## Nb4TaC5 (C2/m)
optB88-vdW results
average volume per atom: 11.4 Å3/atom

## CaAl2ZrO6 (P4/mmm)
rigid-ion Morse (force field) results
lowest optical phonon frequency at Γ (imaginary shown as negative): -133.0 cm^-1

## wurtzite AlP (P63mc)
HSEsol results
computed bandgap energy: 2.59 eV
lab value: AlP (F-43m): band gap = 2.45 eV (300 K)

## TaNbAsP (Cm), -2.4% uniaxial strain along [010]
GGA-PBE results
average volume per atom: 16.7 Å3/atom

## Sn4GeSi7 (Pm)
PET-OMAD-S (machine-learned potential) results
lowest optical phonon frequency at Γ (imaginary shown as negative): 45.81 cm^-1

## Pb3Cd3S2Se4 (P4mm), +1.6% biaxial strain in the (110) plane, other dimensions held
r²SCAN results
mean distance to the closest neighbouring atom: 2.790 Å
smallest first-neighbour distance of lead: 2.801 Å

## Ag3Cu3Al2 (R-3m), -1.2% biaxial strain in the (0001) plane
GGA-PBEsol results
elastic strain energy: 3.318 meV/atom
⟨σ_∥⟩ (tension positive): -3.122 GPa

## GaYN2 (P3m1)
PET-OMat-S (machine-learned potential) results
elastic stiffness c44: 27.42 GPa
Poisson's ratio from the Hill-averaged bulk and shear moduli: 0.375
longitudinal sound velocity v_l (polycrystalline): 5.674 km s⁻¹
transverse wave speed c_T in a polycrystalline solid: 2.536 km s⁻¹
Debye characteristic temperature from elastic data: 344.1 K